DFT results

* amorphous SiO2 surface with 4.1 OH groups per nm², band of the O-H stretch of hydrogen-bonded OH bonded to Si (one mode per cell) at the reacting site after the step O-H* + O-Si(nPr)Cl2* → (O)2Si(nPr)Cl* + HCl (earlier: Si(nPr)Cl3 binds at O-H and loses Cl as HCl), supercell cross-section 1.5 nm²: r²SCAN+rVV10 (remark: such values missed their lab check in r2SCAN+rVV10; one small patch, and a learned potential made the glass; the product may have lower forms) harmonic vibrational wavenumber ν̃ 3656 cm⁻¹, harmonic frequency of the deuterated isotopologue (D replacing H) 2663 cm⁻¹